CsCu3Te2 (space group P-3m1) / r²SCAN / atomic volume: 34.2 Å³/atom
CaPt5 (space group P6/mmm, #191) / r²SCAN / atomic volume: 18.1 Å³/atom
Rb7Fe2F11 (space group Cmmm, #65) / r2SCAN+U / ΔHf: -2.80 eV/atom
Th6IrIn2 (space group I4/m, #87) / GGA-PBE / magnetic moment per atom: 0.00 μB per atom
Ba3SrZn2W2O12 (space group R3m, #160) / r²SCAN / ΔHf: -2.70 eV/atom
Ni5CuB4 (space group C2/m, #12) / GGA-PBE / atomic volume: 8.8 Å³/atom
LiLaSi2O6 (space group C2/c, #15) / r²SCAN / atomic volume: 11.8 Å³/atom
Tl2AgAsS4 (space group I-42m), gap: HSE06, wavelength: 589, thickness: 500 / r2SCAN+rVV10 with independent particles and HSE06's gap / IPA optical dielectric constant: 7.66